Simulation summary

The Al_B-N_B complex in h-BN (at the measured lattice, charge -1, spin 1/2, about C1 symmetry, nucleus: B with 3 N at 1.48 to 1.50 Å, with the most spin) was studied in PBEsol on HSE06 geometries (remark: this charge is never the stable one; a lower, rearranged state exists), where its isotropic ¹¹B hyperfine coupling constant equals 38.1 MHz, its axial part b of the boron-11 hyperfine tensor (where A∥ = a + 2b) equals 18.2 MHz, its ¹¹B quadrupolar coupling constant C_Q equals 1.39 MHz and its spin density integrated over the atom's Voronoi cell equals 0.291 electrons.